Calculated properties

compound & space group & case & method & remark & result \\
\hline
2×2 Al adatom structure of clean AlN(000$\bar{1}$) & - & neutral As atom on N's site, surface cell area 1.00 nm² & HSE06-D3(BJ)//r²SCAN+rVV10 & r2SCAN+rVV10 missed its lab check & ΔE$_{seg}$, 5th atomic layer → outermost-layer site bearing an adatom (< 0 if favourable) -3.31 eV; segregation energy E(threefold top-layer site) − E(atomic layer 5) -2.54 eV; ΔE$_{seg}$ from the 5th to the 3rd atomic layer (negative favours segregation) -1.83 eV \\
RuSi & Pm-3m & Na on Ru's site, rich limits set by the pure elements or spontaneous vacancies, ignoring other compounds & PBEsol on r²SCAN geometries & not checked against measurements & defect formation energy of dissolved Na, Ru-rich chemical potentials, bulk Na reference 3.64 eV; defect formation energy of dissolved Na, Si-rich chemical potentials, bulk Na reference 2.72 eV \\
Ni segregant at the N-terminated Mo(110)/TiN(111) coincidence interface & - & 0.98 nm² of interface per solute atom, surface cell ratio 14:13, relative rotation 0.8°, residual TiN strain 0.2% / -2.7% & PBEsol & the same calculation in r2SCAN missed its lab check; an idealized interface, with no sites tried inside the TiN; the fracture surfaces are metastable & effect of solute on work of separation, per solute atom, Rice-Wang (positive = cohesion-enhancing, negative = embrittling), Mo-side fracture surface carrying the solute -0.55 eV \\
elementary step Si$_2$Cl$_6$* → SiCl$_2$SiCl$_3$* + Cl* on NbSi$_2$(10$\bar{1}$2) (Si termination) with CH$_3$ pre-adsorbed at 6.5 per nm² & - & 1.53 nm² surface supercell & optB88-vdW//rev-vdW-DF2 & the same calculation in rev-vdW-DF2 missed its lab check on clean surfaces' barriers; the surface itself rearranges; the layer rearranges into a higher form than its reference, and a lower one may exist; may include a further rebuilding of the surface; any barrier to entering the layer is left out; no saddle, and the path may rise further & maximum energy along the proposed reaction path, relative to the gas-phase reactant 0.91 eV \\
ordered Hf$_{0.5}$Zr$_{0.5}$O$_2$ & #7 & (Sc$_\text{Hf}$–Ta$_\text{Hf}$) defect complex, ordered alloy, lowest-energy configuration for each charge state & r2SCAN & the supercell may bias an open shell's anisotropy; not checked against measurements & algebraically smallest eigenvalue of P$_{ij}$, the elastic dipole tensor, in the +1 charge state with E$_F$ at the valence-band edge (positive if the crystal expands) -4.9 eV; second-largest principal value of the elastic dipole tensor P$_{ij}$ at q = +1 with the Fermi level at the valence band edge (positive sign for expansion) -4.3 eV; P$_1$ in the +1 charge state for E$_F$ = E$_v$ (elastic dipole principal values ordered P$_1$ ≥ P$_2$ ≥ P$_3$, positive for dilatation of the crystal) -2.2 eV \\
the reaction N(CH3)3* → CH3N(CH2)CH3* + H* on Al-terminated Ni2Al3(10-11) & - & - & rev-vdW-DF2 & - & C–H distance in the transition state, breaking bond 1.51 angstrom; magnitude of the imaginary vibrational wavenumber at the saddle point, slab kept rigid 1389 cm-1; net atomic Bader charges summed over the adsorbate in the transition state -0.82 e; ΔZPE‡ (forward) -0.21 eV \\
gas-phase ion-pair formation e⁻ + RuH(hfac)(CO)2 → RuH(CO)2⁺ + hfac⁻ + e⁻ & - & hfac: hexafluoroacetylacetonato & PBE0-D3(BJ)//ωB97X-D3(BJ) & not checked against measurements & thermochemical threshold at 0 K 8.17 eV \\
α-cristobalite SiO$_2$(101) slab bearing 4.9 single silanols (≡Si-OH) per square nanometer of surface & - & band of the rock of CH3 bonded to N (mixed with the N-C stretch of CH3 bonded to N; antisymmetric deformation of CH3 bonded to N; the highest in wavenumber of 3 such; one mode per cell) at the reacting site after the step O-Hf(C5H5)(NMe2)2* → O-HfH(C5H5)(NMe2)* + MeN=CH2 (earlier: HfCp(NMe2)3 binds at O-H and loses NMe2 as HNMe2), 1.6 nm² supercell & PBEsol & not checked against measurements; the product may have lower forms & absolute IR intensity A per cell (E-field perpendicular to the surface) 13 km/mol \\
zircon-type O$_4$SiZr & - & (V$_\text{O}$–H$_\text{i}$) defect complex, charge -3, C1 symmetry, atom: the defect's H, with 1 Si, 2 Zr and 1 O as neighbours & r2SCAN & - & largest eigenvalue of the on-site force-constant matrix (all other atoms held fixed) 10.0 eV/Å²; intermediate principal value of the onsite force-constant tensor Φ$_{ii}$ (all other atoms clamped) 5.51 eV/Å²; lowest eigenvalue of the single-atom Hessian (all other atoms frozen) 1.71 eV/Å²; E$_{ZP}$(H) − E$_{ZP}$(D) in the harmonic approximation 64 meV \\
monoclinic HfO2 & P21/c & Si on Hf's site next to Ta on Hf's site, in its lowest form at each charge & DD-r²SCAN & not checked against measurements & algebraically smallest eigenvalue of P$_{ij}$, the elastic dipole tensor, in the +1 charge state with E$_F$ at the valence-band edge (positive if the crystal expands) -22.4 eV; second-largest principal value of the elastic dipole tensor P$_{ij}$ at q = +1 with the Fermi level at the valence band edge (positive sign for expansion) -3.7 eV; P$_1$ in the +1 charge state for E$_F$ = E$_v$ (elastic dipole principal values ordered P$_1$ ≥ P$_2$ ≥ P$_3$, positive for dilatation of the crystal) -0.3 eV \\
cuprite Cu$_2$O & - & (N$_\text{O}$–V$_\text{O}$) defect complex, charge 0, Cs but nearly C2v symmetry, atom: the defect's N, with 4 Cu as neighbours & r2SCAN & a nearby empty level may soften the modes too much & highest local vibrational mode (LVM) frequency with only this atom allowed to move 657 cm-1; Einstein wavenumber along the intermediate principal axis (all other atoms fixed) 638 cm-1; lowest vibrational wavenumber from the single-atom partial Hessian (all other atoms frozen) 624 cm-1 \\
bare Rh(111) & - & band of the bend of OH bonded to three Rh (mixed with the antisymmetric Rh-O stretch of OH bonded to three Rh; 2 modes per cell) at the reacting site after the step H2O → OH* + H* (H2O dissociates at a bond to H), 1.0 nm² cell & r²SCAN+rVV10 & the product may have lower forms & contrib. of named motion to band 79 % \\
4H-CSi & - & defect pair of a vanadium-for-Si substitution and the F interstitial, 4H polytype, charge +1, spin 1/2, on the quasi-cubic site of Si, about C1 symmetry, nucleus: Si with 4 C at 1.87 to 1.89 Å, 3.22 Å from the atom with the most spin & r²SCAN on HSE06 geometries & the isotropic part lacks core polarization & ²⁹Si isotropic hyperfine coupling constant -9.70 MHz; b(²⁹Si) (A∥ = a + 2b) -0.48 MHz \\
reaction Ir(C2H4)2(Cp)* → Ir(C2H4)2* + (Cp)* on Ir(211) & - & - & rev-vdW-DF2 & this method puts whole depositions too far uphill; an adsorbate's ring lies on the surface, and has nearly left its metal & surface reaction energy ΔE, each adsorbate in its own cell -0.82 eV \\
bare CoSi2(111), ending in a Si-Co-Si trilayer & - & ordered monolayer of the thiol C8H18S (R-SH → RS* + ½ H2, R = octyl) & optB88-vdW on rev-vdW-DF2 geometries & this kind of calculation missed its lab check & most favourable monolayer density in terms of energy per molecule (of 3.28, 4.1 and 5.47) 3.28 molecules/nm² \\
amorphous mixed oxide of indium, gallium and zinc in the atomic proportions 3:2:1 & - & In atom (bonded to 6 O at 2.09 to 2.44 Å), defect-free, melt-quenched sample 4 & r²SCAN with semicore states & such values missed their lab check, which had only other elements; a learned potential made the glass & nuclear quadrupole interaction constant C_Q(¹¹⁵In) -191 MHz \\